DFT results

At the r²SCAN+rVV10 level, polar o-HfO2 co-doped on the cation sublattice with Mg (6.25%) and Nb (12.5%) (cell relaxed to zero stress, single Hf26Nb4Mg2O64 SQS, all units switched together via the tetragonal structure) (remark: not checked against measurements; the tetragonal structure is distorted) shows a ferroelectric switching energy barrier of 62.6 meV per formula unit, an E_reversed − E_initial (dopants fixed in place) of -8.4 meV per formula unit and a Ps along c (ΔP/2) of 53.3 μC/cm².
At the PBEsol level, wurtzite GaN co-doped with Mg (16.7% of cation sites) and Ta (8.33% of cation sites) (no applied stress, one quasirandom Ga36Mg8Ta4N48 supercell, lowest-energy route found for polarity inversion of 48 f.u., path unconstrained) (remark: not checked against measurements) shows a ferroelectric switching energy barrier of 98.9 meV per formula unit.
According to LDA, polar Pca2₁ HfO2 with anion-site N at 3.12% and charge-compensating O vacancies at 1.56% of the O sites ((111) film at -2% biaxial strain, Hf32O61N2 cell, lowest unconstrained path found for polarization reversal in 32 formula units) (remark: not checked against measurements) has a ferroelectric switching energy barrier of 42.0 meV per formula unit.
At the HSE06 on r²SCAN+rVV10 geometries level, wurtzite ZnS doped with 4.17% Ca on the cation sites (no applied stress, one quasirandom Zn46Ca2S48 supercell, lowest-energy route found for polarity inversion of 48 f.u., path unconstrained) (remark: not checked against measurements) shows a ferroelectric switching energy barrier of 68.4 meV per formula unit.
According to PBEsol, wurtzite AlN doped with 8.33% Y on the cation sites ((0001) film, +3% biaxial strain, one Al44Y4N48 SQS, lowest-barrier unconstrained switching path found, 48 f.u.) (remark: not checked against measurements) has a ferroelectric switching energy barrier of 59.7 meV per formula unit.
At the HSE06 on r²SCAN+rVV10 geometries level, polar o-Hf0.5Zr0.5O2 co-doped on the cation sublattice with Ca (6.25%) and Ta (12.5%) (stress-free cell, one SQS of composition Hf13Zr13Ta4Ca2O64, uniform +P to -P reversal, polar ↔ spacer layers) (remark: not checked against measurements) shows a ferroelectric switching energy barrier of 44.6 meV per formula unit.
According to LDA, wurtzite AlN co-doped with Mg (16.7% of cation sites) and Si (16.7% of cation sites) ((0001) film, +3% biaxial strain, one Al32Mg8Si8N48 SQS, lowest-barrier unconstrained switching path found, 48 f.u.) (remark: not checked against measurements) has a ferroelectric switching energy barrier of 72.8 meV per formula unit.
According to HSE06 on r²SCAN+rVV10 geometries, wurtzite Al0.75Sc0.25N with Zn on 2.08% of the cation sites and Zr on 2.08% of the cation sites (stress-free, one quasi-random Al34Sc12ZrZnN48 cell, lowest unconstrained path found for polarization reversal in 48 formula units) (remark: not checked against measurements) has a ferroelectric switching energy barrier of 69.2 meV per formula unit.
According to r2SCAN, wurtzite AlN with Ca on 8.33% of the cation sites and Ti on 8.33% of the cation sites ((0001) film at +1% biaxial strain, one quasi-random Al40Ca4Ti4N48 cell, uniform polarization reversal through the layered hexagonal structure) (remark: not checked against measurements) has a ferroelectric switching energy barrier of 304.7 meV per formula unit, an E_reversed − E_initial (dopants fixed in place) of 15.2 meV per formula unit and a Ps along c (ΔP/2) of 121.8 μC/cm².
At the PBEsol level, Pca2₁ Hf0.5Zr0.5O2 ((011) thin film, in-plane biaxial strain +2%, one Hf16Zr16O64 quasirandom supercell, homogeneous ferroelectric switching with the path passing through the tetragonal polymorph) (remark: not checked against measurements; the band's highest image may be no saddle; the tetragonal structure is distorted) shows a ferroelectric switching energy barrier of 58.2 meV per formula unit.
According to PBEsol, HfO2:(Al,H) in the polar Pca2₁ phase, 3.12% cation-site Al and 1.56% anion-site H (stress-free cell, one SQS of composition Hf31AlO63H, uniform +P to -P reversal, polar ↔ spacer layers) (remark: not checked against measurements; another path to the same state is lower) has a ferroelectric switching energy barrier of 91.1 meV per formula unit.
According to PBEsol, wurtzite Al0.75Sc0.25N with Mg on 2.08% of the cation sites and Si on 2.08% of the cation sites (stress-free, one quasi-random Al34Sc12SiMgN48 cell, uniform polarization reversal through the layered hexagonal structure) (remark: not checked against measurements) has a ferroelectric switching energy barrier of 89.2 meV per formula unit, an E_reversed − E_initial (dopants fixed in place) of 7.1 meV per formula unit and a Ps along c (ΔP/2) of 116.4 μC/cm².
At the PBEsol level, wurtzite Al0.67Sc0.33N:C,O (2.08% C and 2.08% O on an anion-site basis) (no applied stress, one quasirandom Al32Sc16CN46O supercell, lowest-energy route found for polarity inversion of 48 f.u., path unconstrained) (remark: not checked against measurements) shows a ferroelectric switching energy barrier of 61.1 meV per formula unit.
According to r²SCAN+rVV10, wurtzite AlN co-doped with In (12.5% of cation sites) and Gd (12.5% of cation sites) (no applied stress, one quasirandom Al36In6Gd6N48 supercell, lowest-energy route found for polarity inversion of 48 f.u., path unconstrained) (remark: not checked against measurements) has a ferroelectric switching energy barrier of 75.3 meV per formula unit.
According to LDA, Sc-doped polar orthorhombic HfO2 (Pca2₁) with Sc on 6.25% of cation sites and charge-compensating vacancies on 1.56% of O sites ((111) thin film, in-plane biaxial strain -3%, one Hf30Sc2O63 quasirandom supercell, homogeneous ferroelectric switching with the path passing through the tetragonal polymorph) (remark: not checked against measurements) has a ferroelectric switching energy barrier of 35.5 meV per formula unit, an E_reversed − E_initial (dopants fixed in place) of 0.2 meV per formula unit and a Ps along c (ΔP/2) of 56.7 μC/cm².
According to LDA, Y-doped polar orthorhombic HfO2 (Pca2₁) with Y on 6.25% of cation sites and charge-compensating vacancies on 1.56% of O sites ((111) film, -1% biaxial strain, one Hf30Y2O63 SQS, lowest-barrier unconstrained switching path found, 32 f.u.) (remark: not checked against measurements) has a ferroelectric switching energy barrier of 40.1 meV per formula unit.
At the r²SCAN+rVV10 level, Ti-substituted Pca2₁ Hf0.25Zr0.75O2, 3.12% of cation sites (no applied stress, one quasirandom Zr24Hf7TiO64 supercell, lowest-energy route found for polarity inversion of 32 f.u., path unconstrained) (remark: not checked against measurements; its saddle is one of uniform reversal) shows a ferroelectric switching energy barrier of 43.9 meV per formula unit.
According to r²SCAN+rVV10, Be-doped polar orthorhombic Hf0.5Zr0.5O2 (Pca2₁) with Be on 3.12% of cation sites and charge-compensating vacancies on 1.56% of O sites ((001) thin film, in-plane biaxial strain -2%, one Zr16Hf15BeO63 quasirandom supercell, homogeneous ferroelectric switching with the path passing through the tetragonal polymorph) (remark: not checked against measurements) has a ferroelectric switching energy barrier of 43.6 meV per formula unit, an E_reversed − E_initial (dopants fixed in place) of 17.1 meV per formula unit and a Ps along c (ΔP/2) of 50.6 μC/cm².
According to LDA, polar orthorhombic (Pca21) HfO2 with Gd on 6.25% of the cation sites and compensating vacancies on 1.56% of the O sites ((001) film at -2% biaxial strain, one quasi-random Hf30Gd2O63 cell, lowest unconstrained path found for polarization reversal in 32 formula units) (remark: not checked against measurements; the path passes a structure below both polar states) has a ferroelectric switching energy barrier of 31.1 meV per formula unit.
According to LDA, Hf-doped wurtzite AlN with Hf on 6.25% of cation sites and charge-compensating vacancies on 2.08% of cation sites (Al44Hf3N48 SQS (one configuration), (0001) film strained biaxially by +3%, homogeneous +P to -P or reverse switching through the layered hexagonal structure) (remark: not checked against measurements) has a ferroelectric switching energy barrier of 132.4 meV per formula unit, an E_reversed − E_initial (dopants fixed in place) of 1.2 meV per formula unit and a Ps along c (ΔP/2) of 112.4 μC/cm².
According to r²SCAN+rVV10, Y-doped wurtzite AlN with Y on 25% of cation sites, confined to alternate (0001) planes (unstressed, Al36Y12N48 simulation cell, collective (uniform) polarization switching through a layered hexagonal intermediate structure) (remark: not checked against measurements) has a ferroelectric switching energy barrier of 202.2 meV per formula unit and an E_reversed − E_initial (dopants fixed in place) of -0.1 meV per formula unit.